First-principles data

Crystal; Space group; System; Method; Remark; E_surf [J m-2]
PdAuAl₄; P4/mmm, tetragonal; (101)-oriented surface, 6.9 Å film; optB88-vdW; doubtful: it includes the strain energy of another functional's geometry; 1.25
Sr2Bi3; Pnna; (001) surface, 6.6 Å film; HSE06; doubtful: it includes the strain energy of another functional's geometry; 0.65
Y2Ni2Ga; Immm; (100) surface, 8.3 Å film; MACE-MPA-0 (machine-learned potential); -; 1.23
In₂Ga₂STe₃; R3m, rhombohedral; (112̄0)-oriented surface, 4.1 Å film; HISS; doubtful: it includes the strain energy of another functional's geometry; -0.01
Hf₃RhCo₂; P4/mmm, tetragonal; (110)-oriented surface, 8.9 Å film; SevenNet-l3i5 (machine-learned potential); -; 1.17
TaCoNi; I4mm, tetragonal; (100)-oriented surface, 6.2 Å film; r²SCAN; doubtful: it includes the strain energy of another functional's geometry; 2.98
LaYInGa; P4mm; (110) surface, 10.4 Å film; LDA; doubtful: it includes the strain energy of another functional's geometry; 1.09
Mn3Sn; P63/mmc; (0001) surface, 6.4 Å film; PET-OMat-S (machine-learned potential); -; 1.39
CdAl4Sb4S; R3m; (11-20) surface, 8.7 Å film; HSE06; -; 0.55
orthorhombic BeSiN2; Pna21; (100) surface, 7.5 Å film; r²SCAN; -; 2.54
CsAuSe3; C2/c; (001) surface, 3.5 Å film; r²SCAN; -; 0.13
LaCuNiGe₂; P4/nmm, tetragonal; (100)-oriented surface, 8.4 Å film; r²SCAN; -; 1.35
YB₂C; Pbam, orthorhombic; (100)-oriented surface, 13.4 Å film; HSE12s; doubtful: it includes the strain energy of another functional's geometry; 2.59
Cu₂AlTeSe₂; Cmc2₁, orthorhombic; (100)-oriented surface, 5.9 Å film; vdW-DF2; doubtful: it includes the strain energy of another functional's geometry; 0.39
LiSbS; P2₁/m, monoclinic; (010)-oriented surface, 10.9 Å film; r2SCAN+D4; doubtful: it includes the strain energy of another functional's geometry; 0.57
Ga₃Al₂P₄Sb; R3m, rhombohedral; (112̄0)-oriented surface, 5.9 Å film; HISS; doubtful: it includes the strain energy of another functional's geometry; 0.89